Calculated properties

Task: estimate the HSE06-D3(BJ)//r2SCAN+rVV10 result for the reaction Hf* + GeCl4(g) → [1 Ge in Hf's place]* + HfCl4(g) at a top Hf atom (originally bonded to 6 O) on pristine monoclinic HfO2(-111) (in-plane supercell area: 1.31 nm2) (remark: not checked against measurements).
Answer: conversion energy ΔE_conv 2.58 eV

Task: estimate the rev-vdW-DF2//r2SCAN+rVV10 result for the reaction Al* + BBr3(g) → [1 B in Al's place]* + AlBr3(g) at a top Al atom (originally bonded to 3 O) on amorphous Al2O3 at zero adsorbate coverage (in-plane supercell area: 1.11 nm2) (remark: not checked against measurements; one patch of a glass that a learned potential made).
Answer: conversion energy ΔE_conv -1.68 eV